DFT results

Compound, Space group, Method, Remark, ΔE_mix vs. P-62m TiCoSi and P-62m TiRuSi [meV per atom]
titanium cobalt ruthenium silicide (Ti3Co2RuSi3), Amm2, DFT-HSE06, doubtful: it includes the strain energy of another functional's geometry, 6.828
titanium cobalt ruthenium silicide (Ti3CoRu2Si3), Amm2, SevenNet-0 (machine-learned potential), doubtful: the cell and its end members may not have kept one structure, 3.224